SrCa3Pb12 (Im-3m); PBE; theoretical E_gap 0.0 eV
LiZnPTe4 (No. 82); HSEsol; theoretical E_gap 1.0 eV
CaHBr (No. 129); PBE; theoretical E_gap 3.9 eV
ordered Mg0.5Zn0.5O(010) slab (No. 26), 16.8 Å thick film; r2SCAN+rVV10; theoretical E_gap 2.1 eV [observed: Mg0.5Zn0.5O (alloy): band gap 4.5 eV (film, metastable solid solution)]
HfCoSi, thin (110)-oriented layer, thickness ≈ 8 Å, indices referred to the ordered cell, Pt substituted for the outermost Co; HSE06; theoretical E_gap 0.0 eV
wurtzite ZnSe(11-20) slab, 10.1 Å thick film; HSE06; theoretical E_gap 3.0 eV [observed: bulk ZnSe (wurtzite, P63mc): band gap 2.8 eV (0 K, direct)]
NaLiVBiO6 (R3); PBEsol; theoretical E_gap 1.1 eV
Zn2CdS3 (Cmc21), (100) surface, 5.9 Å film; PBEsol; theoretical E_gap 2.6 eV
MgTiO3, thin (0001)-oriented layer, about 9 Å thick, with germanium in place of the outermost magnesium; HSE03; theoretical E_gap 3.3 eV
NiPt5GeSi5 (No. 6); r²SCAN; theoretical E_gap 0.0 eV
rock-salt AgCl (Fm-3m), (001) surface, 16.3 Å film; PBE0@PBE; theoretical E_gap 3.2 eV [observed: bulk AgCl (rock-salt, Fm-3m): band gap 3.3 eV (indirect)]
ordered Ba0.25Sr1.75ZnS3 (No. 6); PBE0@PBE; theoretical E_gap 4.1 eV